Calculated properties

Sr2AuIn7 (P4mm), neutral N interstitial, 30-atom cell by DFT (r2SCAN) -> density of states within about 0.4 eV of the Fermi level 0.310 states/eV per atom
AgAl (P21/m, No. 11), neutral interstitial Ne atom, 32-atom host supercell by SCAN+rVV10 -> density of states within about 0.4 eV of the Fermi level 0.225 states/eV per atom
HfZrCTe (P-3m1, No. 164) by hybrid DFT (HSE06) -> density of states within about 0.4 eV of the Fermi level 0.210 states/eV per atom
ScZr4Zn5 (P4/mmm, No. 123), neutral Zn-on-Zr antisite (site 2 of 2), 40-atom host supercell by vdW-DF-cx -> density of states within about 0.4 eV of the Fermi level 0.729 states/eV per atom
MgYRh (P31m) by hybrid DFT (HSE06) -> density of states within about 0.4 eV of the Fermi level 0.449 states/eV per atom
CaAu2 (Imma), neutral N interstitial, 24-atom cell by hybrid DFT (HSE06) -> density of states within about 0.4 eV of the Fermi level 0.250 states/eV per atom
ScPt2Ag (I4/mmm), neutral Sc vacancy, 32-atom cell by r2SCAN+rVV10 -> density of states within about 0.4 eV of the Fermi level 0.340 states/eV per atom
Ti4C3Ge MAX phase, Hf substitutional on Ti (6-fold site), 12.5% Hf-doped by OFR2 -> density of states within about 0.4 eV of the Fermi level 0.284 states/eV per atom